Computed values

[DD-r2SCANH] chalcopyrite AgGaSe2 (space group I-42d), +1.6% uniaxial strain along [110]: theoretical band gap = 1.55 eV [experimental value: unstrained AgGaSe2 (chalcopyrite, I-42d): band gap = 1.82 eV]
[PET-OMat-S (machine-learned potential)] Ac₄Se₃SBr₄ (space group I-42m): transverse speed of sound in a polycrystal = 1.304 km/s, elastic Debye temperature = 135.2 K